First-principles data

r²SCAN on r²SCAN+rVV10 geometries run on bare W(110) slab, adsorbed atomic N, surface coverage 0.88 nm⁻² finished: adsorbate-modified work function = 4.92 eV
r²SCAN on r²SCAN+rVV10 geometries run on bare Ru(0001) slab, reacted W(NtBu)2(NMe2)2 (split into C10H24N3W (on Ru) and C2H6N (on Ru)), surface coverage 0.63 nm⁻² (remark: other products may be lower) finished: adsorbate-modified work function = 3.45 eV
r²SCAN on r²SCAN+rVV10 geometries run on clean (110)-oriented RuAl surface, intact adsorbed BF3, surface coverage 1.00 nm⁻² finished: adsorbate-modified work function = 5.05 eV
r²SCAN on r²SCAN+rVV10 geometries run on bare Cu(111) slab, adsorbed atomic F, surface coverage 1.14 nm⁻² finished: adsorbate-modified work function = 5.05 eV
r²SCAN on r²SCAN+rVV10 geometries run on (110) surface of molybdenum with a 2×1 superstructure of oxygen in threefold hollows at half-monolayer coverage, adsorbed atomic F, surface coverage 0.89 nm⁻² finished: adsorbate-modified work function = 5.25 eV
r²SCAN on r²SCAN+rVV10 geometries run on clean (001)-oriented C54 TiSi2 surface, reacted hexafluorobutadiene (split into C4F3 (on Si and Ti) and 3 × F (on Ti)), surface coverage 0.64 nm⁻² (remark: the thin slab distorts; the surface is metastable, as it has a lower form; other products may be lower) finished: adsorbate-modified work function = 4.86 eV
r²SCAN on r²SCAN+rVV10 geometries run on bare Ta(110) slab, reacted H2O (split into OH (on Ta) and H (on Ta)), surface coverage 0.81 nm⁻² (remark: other products may be lower) finished: adsorbate-modified work function = 4.47 eV
r²SCAN on r²SCAN+rVV10 geometries run on bare Al(111) slab, intact adsorbed O3, surface coverage 0.91 nm⁻² (remark: at best metastable, as a reacted form is lower) finished: adsorbate-modified work function = 4.59 eV
r²SCAN on r²SCAN+rVV10 geometries run on bare NiSi(010), in the setting Pnma, whose b is the shortest axis, intact adsorbed GaEt3, coverage 0.89 per nm² (remark: the thin slab distorts; the surface is metastable, as it has a lower form; partly dissociated, with a bond stretched by over 18%; at best metastable, as a reacted form is lower) finished: adsorbate-modified work function = 4.33 eV
r²SCAN on r²SCAN+rVV10 geometries run on bare Ir(111) slab, reacted GaMe3 (split into CH3Ga (on Ir) and 2 × CH3 (on Ir)), surface coverage 0.98 nm⁻² (remark: other products may be lower) finished: adsorbate-modified work function = 4.79 eV
r²SCAN on r²SCAN+rVV10 geometries run on bare Rh(111) slab, intact adsorbed SOCl2, surface coverage 1.01 nm⁻² (remark: at best metastable, as a reacted form is lower) finished: adsorbate-modified work function = 5.48 eV
r²SCAN on r²SCAN+rVV10 geometries run on clean (110)-oriented NiAl surface, intact adsorbed pyridine, surface coverage 1.08 nm⁻² finished: adsorbate-modified work function = 3.09 eV
r²SCAN on r²SCAN+rVV10 geometries run on distorted, bare (100) slab of cubic TaN, reacted O3 (split into 3 × O (on Ta)), surface coverage 0.65 nm⁻² (remark: the thin slab distorts; the surface is metastable, as it has a lower form; other products may be lower) finished: adsorbate-modified work function = 4.04 eV
r²SCAN on r²SCAN+rVV10 geometries run on bare TiN(100), reacted N2O (split into N2 (on Ti) and O (on Ti)), coverage 0.86 per nm² (remark: other products may be lower) finished: adsorbate-modified work function = 3.64 eV
r²SCAN on r²SCAN+rVV10 geometries run on bare CoSi2(111), ending in a Si-Co-Si trilayer, intact adsorbed NMe3, coverage 0.91 per nm² finished: adsorbate-modified work function = 3.95 eV
r²SCAN on r²SCAN+rVV10 geometries run on bare Co(0001), reacted RuCp2 (split into C10H9Ru (on Co) and H (on Co)), coverage 1.19 per nm² (remark: other products may be lower) finished: adsorbate-modified work function = 3.29 eV